## Ta5W2 [C2/m]
r2SCAN results
electronic DOS in a window of about ±0.2 eV centered on the Fermi energy: 0.877 states/eV per atom
Voigt–Reuss–Hill shear modulus: 82.19 GPa
Young's modulus (Voigt–Reuss–Hill average): 220.2 GPa
Poisson's ratio νH in the Hill approximation: 0.340
longitudinal acoustic velocity (polycrystalline average): 4.410 km s⁻¹
shear sound speed (polycrystalline): 2.174 km s⁻¹

## Pd5SnAs2 [Immm]
r2SCAN+rVV10 results
electronic DOS in a window of about ±0.2 eV centered on the Fermi energy: 0.471 states/eV per atom

## C10H8N6 [P2_1]
r2SCAN+D3(BJ) results
remark: doubtful
directionally averaged hole effective mass (harmonic mean): 7.636 m₀

## SiGe4C3 [I-42m], +3% (100) biaxial strain
rSCAN results
volume: 15 Å³/atom

## Co3RuNi4Si4 [P-1], -2% (100) biaxial strain
r2SCAN+SOC results
electronic DOS in a window of about ±0.4 eV centered on the Fermi energy: 0.737 states/eV per atom

## wurtzite CuH, +2.4% (0001) biaxial strain
TPSS results
effective mass of electrons: 0.17 m₀

## LaAlHfO5 [C2/c]
HSE06 results
strong-absorption onset (α = 10 μm⁻¹): 6.301 eV
optical reflectance for 589 nm light: 10.09 %
refractive index at 589 nm: 1.931
imaginary refractive index (589 nm): 0.000
refractive index at 193 nm: 2.483
imaginary refractive index (193 nm): 0.197

## WCo2Zn [P4/mmm]
r2SCAN-L results
volume: 12 Å³/atom

## Ba2La2Cu2Se3S3 [Pm], (001)-plane biaxial strain: +4.5%, cell clamped out of plane
PBEsol results
remark: doubtful
directionally averaged hole effective mass (harmonic mean): 2.228 m₀

## Ag2Te2Se [C2/m], -3% (001) biaxial strain
r2SCAN results
electronic DOS in a window of about ±0.2 eV centered on the Fermi energy: 0.480 states/eV per atom
half-trace of the in-plane stress tensor (compression negative): -1.603 GPa

## TiIrSi [Pnma]
HSE12s results
computed Eg: 0.0 eV

## CrGaSe3 [P2_1/m], magnetic moments reversed on every other (010) plane
r2SCAN+rVV10 results
density ρ: 5.115 g/cm³
mean distance to the closest neighbouring atom: 2.423 angstrom

## Au3GaTe4 [I-42m]
MS1 results
electronic DOS in a window of about ±0.2 eV centered on the Fermi energy: 0.532 states/eV per atom

## C18H12F4 [P-1], uniaxially strained by -1% along [010]
HSE06+D3 results
computed minimum direct energy gap: 2.380 eV
E_strained − E_unstrained: -0.124 meV per atom
uniaxial stress (tension positive): 0.075 GPa

## Ti2NbGa2 [P4/mbm]
PET-OMat-S (machine-learned potential) results
E_f: -0.4 eV atom⁻¹

## In3NAsSb [Cm], Cm site ordering, fraction of unlike pairs = 67%
BEEF-vdW results
remark: doubtful: it includes the strain energy of another functional's geometry
E_f: 0.1 eV atom⁻¹